CaLu14W8TcO48 in P1
functional: r2SCAN meta-GGA
formation energy: -3.16 eV/atom

Cu<sub>2</sub>ZnHfTe<sub>4</sub> in No. 82
functional: r2SCAN meta-GGA
formation energy: -0.41 eV/atom

(110) Sc<sub>2</sub>VO<sub>5</sub> surface in No. 36
functional: r²SCAN+rVV10
surface formation energy: 0.94 J m-2

Ga<sub>5</sub>Al<sub>3</sub>TiO<sub>14</sub> in No. 1
functional: DFT (PBEsol)
total magnetic moment per atom: 0.00 μB per atom

NiIrSi<sub>4</sub> in No. 41
functional: r2SCAN meta-GGA
remark: +0.87 eV on another face
atomic hydrogen adsorption energy minus CO adsorption energy from the r²SCAN meta-GGA: 0.43 eV

SiTe<sub>2</sub> in No. 122
functional: r²SCAN+rVV10
D<sub>calc</sub>: 4.73 g cm⁻³
decomposition energy ΔE<sub>d</sub> (compound minus competing phases): 3 meV per atom
cohesion energy: 3.35 eV/atom
experiment: SiTe2 (phase not stated): density = 4.39 g/cm³

CoTe<sub>3</sub> in No. 58
functional: r²SCAN+rVV10
modulus of rigidity: 41 GPa
elastic modulus (E): 102 GPa

(0001) ScHf<sub>6</sub>Sn<sub>2</sub>N<sub>6</sub> surface in No. 164
functional: r2SCAN meta-GGA
surface formation energy: 0.41 J m-2

HfIrGa5 in P4/mmm
functional: r2SCAN meta-GGA
total magnetic moment per atom: 0.00 μB per atom

TaPd<sub>12</sub>Tl<sub>3</sub> in No. 123, C<sub>i</sub>
functional: r2SCAN meta-GGA
binding energy for single-C insertion: -0.99 eV
partial atomic volume of a single added C atom: 7.5 Å^3
ΔM<sub>tot</sub> of the cell on adding one C atom: 0.00 μB

(10-11) Pb<sub>4</sub>PtIr<sub>3</sub>O<sub>14</sub> surface in No. 166
functional: r2SCAN meta-GGA
surface formation energy: 1.11 J m-2

YbPtGaAl in No. 62
functional: r2SCAN meta-GGA
V/N: 18.6 Å³/atom

ZrAl<sub>2</sub>Sn in No. 139
functional: r2SCAN meta-GGA
modulus of rigidity: 66 GPa
elastic modulus (E): 164 GPa

Y<sub>2</sub>Bi<sub>12</sub>ScIrO<sub>24</sub> in No. 148
functional: HSE06 hybrid DFT
calculated band gap E<sub>g</sub>: 2.97 eV

TeS2 in P-3
functional: r²SCAN+rVV10
V/N: 25.5 Å³/atom

Mg<sub>2</sub>NiZn<sub>2</sub>Ge in No. 12
functional: HSE06 hybrid DFT
calculated band gap E<sub>g</sub>: 0.00 eV